Calculated properties

Q: What does GGA-PBE give for VZrCSi (space group P4/mmm) (remark: doubtful: it includes the strain energy of another functional's geometry)?
A: The formation energy is -0.15 eV/atom.

Q: What does r²SCAN give for calcite-type GaBO3?
A: The calculated smallest direct gap is 4.870 eV.

Q: What does GGA-PBE give for ScAl2N3 (space group P3m1) (+2% [0001] uniaxial strain)?
A: The energy relative to the unstrained cell is 4.805 meV/atom and the uniaxial stress, positive in tension is 6.443 GPa.

Task: estimate the GGA-PBEsol result for CSi7 (space group P3m1).
Answer: elastic constant C33 261.7 GPa, elastic constant C44 52.55 GPa, Poisson's ratio (Hill average) 0.257, Vickers hardness (empirical estimate) 8.877 GPa, longitudinal speed of sound in a polycrystal 8.510 km/s and transverse speed of sound in a polycrystal 4.869 km/s

Q: What does GGA-PBEsol give for A15 Ta3Au (space group Pm-3n)?
A: The bulk modulus is 221 GPa.

Q: What does GGA-PBEsol give for Ga2AlP2Sb (space group Cm) (remark: doubtful)?
A: The static dielectric constant is 13.9.

Task: estimate the GGA-PBEsol result for L1₁-ordered PtCu ([0001] axis strained by +4.5%, remaining dimensions unchanged) (remark: doubtful).
Answer: density of states within about 0.2 eV of the Fermi level 0.422 states/eV per atom and energy relative to the unstrained cell 27.02 meV/atom

Task: estimate the LAK result for ceria (CeO2) (space group Fm-3m) (+1% [111] uniaxial strain) (remark: doubtful).
Answer: mean electron effective mass 3.62 m_e